First-principles data

Within PBEsol, HfZrCN (I-4m2, No. 119) is found to have a C33 of 573.4 GPa, a C44 of 172.5 GPa, a Poisson's ratio (Hill) of 0.203, a polycrystalline longitudinal sound velocity of 7.139 km s⁻¹, a transverse wave speed cT in a polycrystalline solid of 4.360 km s⁻¹ and a θD from elastic constants of 625.5 K.
Within HSE06, Pd2Sn (P-62m, No. 189) is found to have a C33 of 158.1 GPa, a C44 of 57.90 GPa and a Poisson's ratio (Hill) of 0.353.
Ta3W3C2N4 (P3m1, No. 156) was studied in HSE06, where its C33 equals 953.9 GPa, its C44 equals 268.4 GPa and its Poisson's ratio (Hill) equals 0.209.
Within PBEsol, MgTiPdIn (P4mm, No. 99) is found to have a C33 of 103.9 GPa, a C44 of 50.44 GPa and a Poisson's ratio (Hill) of 0.312.
Within PBEsol, ordered W0.75Mo0.25C (P-6m2, No. 187) is found to have a C33 of 962.2 GPa, a C44 of 308.7 GPa, a Poisson's ratio (Hill) of 0.210, a polycrystalline longitudinal sound velocity of 7.460 km s⁻¹, a transverse wave speed cT in a polycrystalline solid of 4.518 km s⁻¹ and a θD from elastic constants of 684.3 K.
ordered Ge1.5Si1.5C4 (R3m, No. 160) was studied in GFN1-xTB (tight binding), where its C33 equals 446.5 GPa, its C44 equals 112.5 GPa, its Poisson's ratio (Hill) equals 0.288 and its Vickers hardness HV from an empirical formula equals 15.84 GPa.
Sc2Ag3 (I4/mmm, No. 139) was studied in PBEsol, where its C33 equals 135.3 GPa, its C44 equals 48.58 GPa and its Poisson's ratio (Hill) equals 0.359.
ScMoC2 (P6_3/mmc, No. 194) was studied in PBEsol, where its C33 equals 416.9 GPa, its C44 equals 78.94 GPa, its Poisson's ratio (Hill) equals 0.310, its polycrystalline longitudinal sound velocity equals 8.042 km s⁻¹, its transverse wave speed cT in a polycrystalline solid equals 4.222 km s⁻¹ and its θD from elastic constants equals 635.4 K.
lanthanum platinum bismuthide (LaPtBi) (P6_3mc, No. 186) was studied in PBEsol, where its C33 equals 80.97 GPa, its C44 equals 48.49 GPa, its Poisson's ratio (Hill) equals 0.329, its polycrystalline longitudinal sound velocity equals 3.273 km s⁻¹, its transverse wave speed cT in a polycrystalline solid equals 1.651 km s⁻¹ and its θD from elastic constants equals 187.4 K.
Within PBEsol, Hf6Si2P (P-62m, No. 189) is found to have a C33 of 221.6 GPa, a C44 of 107.7 GPa, a Poisson's ratio (Hill) of 0.254, a polycrystalline longitudinal sound velocity of 4.819 km s⁻¹, a transverse wave speed cT in a polycrystalline solid of 2.767 km s⁻¹ and a θD from elastic constants of 348.7 K.
Within r2SCAN, Cr2NbMoN4 (P3m1) is found to have a C33 of 797.2 GPa, a C44 of 222.2 GPa, a Poisson's ratio (Hill) of 0.237, a polycrystalline longitudinal sound velocity of 9.081 km s⁻¹, a transverse wave speed cT in a polycrystalline solid of 5.333 km s⁻¹ and a θD from elastic constants of 839.2 K.
ordered Hf0.5Ti2.5NbN4 (I4/mmm, No. 139) was studied in r2SCAN, where its C33 equals 645.2 GPa, its C44 equals 157.3 GPa and its Poisson's ratio (Hill) equals 0.236.
MgPb2SSe2 (P3m1, No. 156) was studied in PBEsol, where its C33 equals 91.93 GPa, its C44 equals 41.85 GPa, its Poisson's ratio (Hill) equals 0.287, its polycrystalline longitudinal sound velocity equals 3.742 km s⁻¹, its transverse wave speed cT in a polycrystalline solid equals 2.046 km s⁻¹ and its θD from elastic constants equals 233.0 K.
Ti8Si (I4/mmm, No. 139) was studied in PBEsol, where its C33 equals 164.7 GPa, its C44 equals 68.26 GPa, its Poisson's ratio (Hill) equals 0.331, its polycrystalline longitudinal sound velocity equals 6.337 km s⁻¹, its transverse wave speed cT in a polycrystalline solid equals 3.185 km s⁻¹ and its θD from elastic constants equals 422.7 K.
Zr6PtPd (I4/mmm, No. 139) was studied in PBEsol, where its C33 equals 136.8 GPa, its C44 equals 73.82 GPa, its Poisson's ratio (Hill) equals 0.324, its polycrystalline longitudinal sound velocity equals 4.650 km s⁻¹, its transverse wave speed cT in a polycrystalline solid equals 2.373 km s⁻¹ and its θD from elastic constants equals 291.8 K.
Mo4Co3 (P6/mmm, No. 191) was studied in HSE06, where its C33 equals 624.3 GPa, its C44 equals 129.1 GPa and its Poisson's ratio (Hill) equals 0.372.
W5RuIr4 (P4/mmm, No. 123) was studied in PBEsol, where its C33 equals 597.4 GPa, its C44 equals 236.6 GPa, its Poisson's ratio (Hill) equals 0.266, its polycrystalline longitudinal sound velocity equals 5.545 km s⁻¹, its transverse wave speed cT in a polycrystalline solid equals 3.131 km s⁻¹ and its θD from elastic constants equals 423.4 K.
MgGa2SnAs4 (I-42m, No. 121) was studied in PBEsol, where its C33 equals 89.94 GPa, its C44 equals 37.15 GPa, its Poisson's ratio (Hill) equals 0.293, its polycrystalline longitudinal sound velocity equals 4.531 km s⁻¹, its transverse wave speed cT in a polycrystalline solid equals 2.452 km s⁻¹ and its θD from elastic constants equals 278.0 K.
Within PBEsol, Hg4STe3 (P-4m2) is found to have a C33 of 54.50 GPa, a C44 of 18.76 GPa and a Poisson's ratio (Hill) of 0.363.
Within PBEsol, Mg2RhSi (P6_3/mmc, No. 194) is found to have a C33 of 127.4 GPa, a C44 of 67.91 GPa, a Poisson's ratio (Hill) of 0.226, a polycrystalline longitudinal sound velocity of 6.500 km s⁻¹, a transverse wave speed cT in a polycrystalline solid of 3.867 km s⁻¹ and a θD from elastic constants of 500.7 K.
Within PBEsol, CaCuAl (I4/mmm) is found to have a C33 of 91.45 GPa, a C44 of 29.09 GPa, a Poisson's ratio (Hill) of 0.234, a polycrystalline longitudinal sound velocity of 5.333 km s⁻¹, a transverse wave speed cT in a polycrystalline solid of 3.144 km s⁻¹ and a θD from elastic constants of 375.7 K.
Within PBEsol, ordered W1.5Mo0.5Cr (P4/mmm, No. 123) is found to have a C33 of 523.5 GPa, a C44 of 115.3 GPa, a Poisson's ratio (Hill) of 0.306, a polycrystalline longitudinal sound velocity of 5.702 km s⁻¹, a transverse wave speed cT in a polycrystalline solid of 3.016 km s⁻¹ and a θD from elastic constants of 414.9 K.
Within r2SCAN, Ag2MnSiS4 (I-42m, No. 121) is found to have a C33 of 86.06 GPa, a C44 of 19.35 GPa, a maximum spin magnetic moment on a single atom of 4.378 μ_B, a Poisson's ratio (Hill) of 0.378, a polycrystalline longitudinal sound velocity of 4.610 km s⁻¹ and a transverse wave speed cT in a polycrystalline solid of 2.044 km s⁻¹.
ZrV2Ga4 (I4/mmm, No. 139) was studied in HSE06, where its C33 equals 284.7 GPa, its C44 equals 82.07 GPa, its Poisson's ratio (Hill) equals 0.232, its polycrystalline longitudinal sound velocity equals 6.119 km s⁻¹, its transverse wave speed cT in a polycrystalline solid equals 3.615 km s⁻¹ and its θD from elastic constants equals 481.1 K.